{"formula": "Hf2Nb2C3", "sg": "C2/m", "xc": "DFT-r2SCAN", "colour CIELAB (L*)": 72, "colour CIELAB (a*)": 3, "colour CIELAB (b*)": 3, "colour CIELAB (C*)": 4}
{"formula": "LiPaNSe", "sg": "R-3m", "xc": "DFT-r2SCAN", "electrons per atom (filled shells, Se 4p)": 4.9, "band centre from the valence band top (filled shells, Se 4p) [eV]": -3.79}
{"formula": "YCrBr6", "sg": "C2", "xc": "r²SCAN+U+rVV10", "volume [Å³/atom]": 30}
{"formula": "FeIr3", "sg": "Cmmm", "xc": "DFT-r2SCAN", "electrons per atom (filled shells, Fe 3d)": 6.5, "band centre from the Fermi level (filled shells, Fe 3d) [eV]": -3.69, "electrons per atom (filled shells, Ir 5d)": 7.9, "band centre from the Fermi level (filled shells, Ir 5d) [eV]": -3.69}